We ran RPBE//r²SCAN+rVV10 on the etch step SF6(g) → 6 F (each on 3 Ti) + S (on 3 Ti) (SF6 breaking its S-F bond) on adsorbate-free TiN(111) ending in a top layer of Ti (lateral cell area of 0.93 nm²) (remark: not checked against measurements; r2SCAN+rVV10's magnetism here may be an artefact) and found that its reaction energy (from the separated reactants to the product) is -21.76 eV. When the reaction TaH3Cp2* → TaH3(Cp)* + (Cp)* on N-terminated ε-TaN(10-11) is calculated with r²SCAN+rVV10//rev-vdW-DF2 (remark: this method puts whole depositions too far uphill; an adsorbate's ring lies on the surface, and has nearly left its metal), the reaction energy (each species adsorbed separately) is -2.21 eV. When the reaction Ti(CH3CH(CH2)O)(CH3CH(CH3)O)3* → Ti(CH3CH(CH3)O)3* + CH3CH(CH2)O* on Si/Ti-terminated C54-TiSi2(131) (axes a < b < c) is calculated with rev-vdW-DF2 (remark: this method puts whole depositions too far uphill), the reaction energy (each species adsorbed separately) is -1.42 eV. When the reaction Hf(CH3O)(MeCp)2(CH3)(NH2)* → Hf(CH3O)(MeCp)2(CH3)(NH)* + H* on Hf/N-terminated HfN(100) is calculated with rev-vdW-DF2 (remark: this method puts whole depositions too far uphill), the reaction energy (each species adsorbed separately) is -0.07 eV. We ran RPBE//rev-vdW-DF2 on the reaction Cu(acac)2* → Cu(CH3C(O)CHC(CH2)O)(acac)* + H* on Al-terminated θ-CuAl2(001) (acac: acetylacetonate) (remark: this method puts whole depositions too far uphill; the surface itself rearranges; a bond is so stretched that an adsorbate may be little more than its pieces) and found that its reaction energy (each species adsorbed separately) is -0.37 eV. We ran rev-vdW-DF2 on the reaction SiH2OH* → SiH2* + OH* on Mo/Si-terminated tetragonal MoSi2(110) (remark: not checked against measurements) and found that its reaction energy (each species adsorbed separately) is -0.07 eV. When the reaction Zr(cyclo[C(CH2)CHCHCHCH])(CH3O)(MeCp)(CH3)* → Zr(CH3O)(MeCp)(CH3)* + cyclo[C(CH2)CHCHCHCH]* on Al-terminated D023-ZrAl3(110) is calculated with r²SCAN+rVV10//rev-vdW-DF2 (remark: this method puts whole depositions too far uphill), the reaction energy (each species adsorbed separately) is -0.41 eV. When the reaction PH2C(CH3)3(g) → PH2* + C(CH3)3* (dissociative adsorption; PH2 goes to the Si rest atom and C(CH3)3 to the Si adatom) at an adatom and the nearest rest atom (bare Si and bare Si) on unpassivated Si(111)-2×2 surface with silicon adatoms (1.54 nm² slab cell) is calculated with HSE06-D3(BJ)//r²SCAN+rVV10 (remark: not checked against measurements), the reaction energy (from the separated reactants to the product) is -2.74 eV. When the reaction Al(CH3)3* → Al(CH3)2* + CH3* on Al/Ni-terminated NiAl(110) precovered with 2.4 acac per nm² (1.64 nm² cell, acac: acetylacetonate) is calculated with rev-vdW-DF2 (remark: this method puts whole depositions too far uphill), the reaction energy (each species adsorbed separately) is -0.63 eV. When the reaction SiH3CH3* → CH3* + SiH3* on Si-terminated PtSi(011) (axes b < a < c) precovered with 4.4 PF3 per nm² (simulation cell of 1.58 nm² in the surface plane) is calculated with r²SCAN+rVV10//rev-vdW-DF2 (remark: not checked against measurements; the layer rearranges into a lower form than its reference; an adsorbed state may be short-lived; the search may have missed a lower arrangement of the layer), the reaction energy (each species adsorbed separately) is -1.57 eV. When the reaction NiCp2* → Ni(Cp)* + (Cp)* on Ni(111) is calculated with optB88-vdW//rev-vdW-DF2 (remark: this method puts whole depositions too far uphill), the reaction energy (each species adsorbed separately) is -1.85 eV. When the cyclo[CH(SiI)CHCHCHCH]* → cyclo[CH(Si)CHCHCHCH]* + I* step on ZrSi2(021) (Si termination, axes c < a < b) is calculated with optB88-vdW//rev-vdW-DF2 (remark: not checked against measurements), the reaction energy (each species adsorbed separately) is -0.88 eV. When NH3* → NH2* + H* on Ru(10-15) precovered with 1.2 dmbd nm⁻² (1.69 nm² cell, dmbd: 2,3-dimethylbutadiene) is calculated with RPBE//rev-vdW-DF2 (remark: not checked against measurements), the reaction energy (each species adsorbed separately) is -0.66 eV. We ran RPBE//rev-vdW-DF2 on the reaction CO* → C* + O* on Al/Cu-terminated η2-CuAl(001) (axes b < c < a) (remark: not checked against measurements) and found that its reaction energy (each species adsorbed separately) is -0.56 eV. We ran optB88-vdW//rev-vdW-DF2 on the reaction N2O* → NO* + N* on Rh(111) precovered with 9.9 O per nm² (1.01 nm² cell) (remark: not checked against measurements; the layer rearranges into a higher form than its reference, and a lower one may exist; the search may have missed a lower arrangement of the layer) and found that its reaction energy (each species adsorbed separately) is 0.45 eV. We ran r²SCAN+rVV10 on the etch step (*Si)GeCl3 + H(g) → *Si• + GeHCl3(g) (H• breaking the last Ge-Si back bond, from the Ge side; once the site has reacted with 2 Cl2) on (100)-(2×1) Si0.5Ge0.5 with one Cl on each dimer atom (starting geometry around one Ge atom: Ge-Cl bonds of 2.17, 2.17 and 2.17 Å, Ge-Si bond of 2.52 Å, in a cell of 1.22 nm²) (remark: not checked against measurements; includes the strain of a crowded layer; one random arrangement of the alloy; other bonds change too) and found that its reaction energy (from the separated reactants to the separated products) is -3.05 eV. When the reaction O-H* + O-Sn(OH)3* → (O)2Sn(OH)2* + H2O (condensation; following O-H* + SnCl4 → O-SnCl3* + HCl and then O-SnCl3* + H2O → O-SnCl2(OH)* + HCl and then O-SnCl2(OH)* + H2O → O-SnCl(OH)2* + HCl and then O-SnCl(OH)2* + H2O → O-Sn(OH)3* + HCl; the grafted Sn is bonded to one O and two OH of the surface) on hydroxylated α-Al2O3 (0001) with a bridging OH density of 15.3 nm⁻² (periodic cell with a 1.37 nm² cross section) is calculated with RPBE//r²SCAN+rVV10 (remark: not checked against measurements), the reaction energy (to the separated products) is 0.83 eV, the reaction energy (to the separated products, at the best site found) is 0.76 eV, the reaction energy (to the adsorbed products, before desorption) is 0.35 eV and the desorption energy of the gaseous product is 0.48 eV. We ran rev-vdW-DF2 on the decomposition of SiH3CH3* to CH3* + SiH3* on amidinate-covered Co/Si-terminated CoSi(100) at 1.3 iPr-amd/nm² (1.56 nm² cell, iPr-amd: N,N'-diisopropylacetamidinate) (remark: not checked against measurements; it may split as it lands) and found that its reaction energy (each species adsorbed separately) is -0.19 eV. We ran RPBE//rev-vdW-DF2 on the elementary step CH3OH* → CH2OH* + H* on Cl-covered Mo(321) with 7.2 preadsorbed Cl atoms per nm² (simulation cell of 1.11 nm² in the surface plane) (remark: not checked against measurements) and found that its reaction energy (each species adsorbed separately) is 0.43 eV. We ran r²SCAN+rVV10 on the reaction AlCl2* → AlCl* + Cl* (decomposition of an adsorbed fragment; the group's Cl moves to a surface Ge atom that is bonded to its site, and its Al atom bonds to a surface Ge atom that is two bonds from its site) at neighbouring atoms of two dimers in one row (Ge-AlCl2 and Ge-Cl) on otherwise clean Ge(001)-2×1 (2.56 nm² cell) (remark: not checked against measurements; a state with two lone dangling bonds may have a lower, spin-polarized form; the surface rearranged as it relaxed) and found that its reaction energy is 0.91 eV. We ran RPBE//rev-vdW-DF2 on the reaction CHCCH* → CHCC* + H* on Al/Ru-terminated RuAl(110) (remark: not checked against measurements) and found that its reaction energy (each species adsorbed separately) is -0.22 eV. We ran HSE06-D3(BJ)//r²SCAN+rVV10 on the reaction Zn-O-H* + InMe3 → Zn-O-InMe2* + CH4 (next cycle's ligand exchange; following O-H* + ZnMe2 → O-ZnMe* + CH4 and then O-ZnMe* + H2O → O-Zn(OH)* + CH4; the grafted Zn is bonded to one O and one OH of the surface) on α-cristobalite SiO2(101) at a hydroxyl coverage of 4.9 nm⁻² (one OH per silanol Si) (periodic cell with a 1.63 nm² cross section) (remark: not checked against measurements; other bonds change too) and found that its reaction energy (from the separated reactants to the separated products) is -1.59 eV, its reaction energy (from the separated reactants to the adsorbed products, before desorption) is -1.71 eV and its desorption energy of the gaseous product is 0.12 eV. When the reaction Ni(acac)2* → Ni(CH3C(O)CHC(CH2)O)(acac)* + H* on Ni/Si-terminated NiSi(010) (axes b < a < c) (acac: acetylacetonate) is calculated with optB88-vdW//rev-vdW-DF2 (remark: this method puts whole depositions too far uphill), the reaction energy (each species adsorbed separately) is -0.53 eV. When the reaction Si-N + H2 → Si-H + H-N of one molecule with one Si-N bond in non-crystalline Hf2Si2O5N2 (for a single 1.71 Å bond selected for its low transition-state energy, attacked Si coordinated by 2 O and 2 N, leaving N by 1 Si and 3 Hf at 84°, 123° and 134° to that bond) is calculated with r²SCAN on r²SCAN+rVV10 geometries (remark: the same calculation in r2SCAN+rVV10 missed its lab check on reaction energies; a learned potential made the glass; other bonds change too; the search is unsure in glasses with a metal; the attacked bond doesn't fully break), the reaction energy (from the free gas and the empty glass, negative if favourable) is 1.21 eV. When the reaction O-H* + AlMe3 → O-AlMe2* + CH4 (first ligand exchange) on hydroxylated hexagonal La2O3(0001) with a surface OH concentration of 10.0 × 10¹⁴ cm⁻² (1.20 nm² slab cell) is calculated with rev-vdW-DF2//r²SCAN+rVV10 (remark: not checked against measurements; other bonds change too), the reaction energy (from the separated reactants to the separated products) is -3.03 eV, the reaction energy (from the separated reactants to the adsorbed products, before desorption) is -3.20 eV and the desorption energy of the gaseous product is 0.17 eV. When the elementary step HCl* → Cl* + H* on the Si-terminated NiSi2(111) surface bearing 5.2 pre-adsorbed Cl per nm² (simulation cell of 1.15 nm² in the surface plane) is calculated with rev-vdW-DF2 (remark: not checked against measurements), the reaction energy (each species adsorbed separately) is -0.90 eV. We ran r²SCAN+rVV10 on the reaction WCl4* → WCl3* + Cl* (further dissociation; following WCl5 → WCl4* + Cl*; the grafted W is bonded to four Ir of the surface) on Ir(111) surface, no adsorbates or surface termination groups (1.02 nm² slab cell) (remark: not checked against measurements) and found that its reaction energy is -0.10 eV and its reaction energy (to the product, at the best site found) is -0.18 eV. We ran rev-vdW-DF2 on the splitting of surface-bound SiH3Cl into adsorbed SiH3 and one chlorine adatom on the silicon-terminated (10-12) face of NbSi2 precovered with 6.5 bromine atoms per square nanometer (simulation cell of 1.53 nm² in the surface plane) (remark: not checked against measurements; the surface itself rearranges) and found that its reaction energy (each species adsorbed separately) is 0.06 eV. When the etch step (*N)2(*NH)Si(NH2) + HF(g) + NH3(g) → (*N)2(*NH)SiF + NH3(g) + NH3(g) (HF replacing NH2, with NH3 as the proton's relay) on NH2/NH-terminated a-Si3N4 (4.3 NH2 nm⁻², 4.3 NH nm⁻²) (Si site with initial Si-N bond lengths of 1.71, 1.71, 1.81 and 1.85 Å, cleavage of the 1.71 Å bond, 1.16 nm² surface cell) is calculated with RPBE//r²SCAN+rVV10 (remark: not checked against measurements; its edge-sharing tetrahedra may be unusually reactive; one patch of a glass that a learned potential made; one site of one small amorphous model; the surface is metastable, as it has a lower form), the reaction energy (from the separated reactants to the separated products) is -1.05 eV, the reaction energy (from the separated reactants to the adsorbed products, before desorption) is -1.17 eV and the desorption energy of both gaseous products is 0.12 eV. When the reaction C(CH3)3* → H* + CH2C(CH3)2(g) (β-hydride elimination; the group's β H atom goes to the Al atom that bore the alkyl) at two bonded surface atoms (Al-C(CH3)3 and bare As) on otherwise uncovered (110) surface of AlAs (1.36 nm² slab cell) is calculated with HSE06-D3(BJ)//r²SCAN+rVV10 (remark: not checked against measurements), the reaction energy (to the separated products) is 1.30 eV, the reaction energy (to the adsorbed products, before desorption) is 0.87 eV and the desorption energy of the gaseous product is 0.43 eV. We ran rev-vdW-DF2//r²SCAN+rVV10 on the reaction Cl* + H* → HCl(g) (recombinative desorption) at two top atoms that face each other across a trough (Ga-Cl and P-H) on otherwise clean GaP(110) (1.25 nm² cell) (remark: not checked against measurements) and found that its reaction energy (to the separated products) is 1.27 eV, its reaction energy (to the adsorbed products, before desorption) is 0.95 eV and its desorption energy of the gaseous product is 0.31 eV. We ran RPBE//rev-vdW-DF2 on the reaction CoCl2* + SiI3* → CoCl* + SiClI3* on Co/Si-terminated CoSi2(110) (remark: this method puts whole depositions too far uphill) and found that its reaction energy (each species adsorbed separately) is 0.20 eV.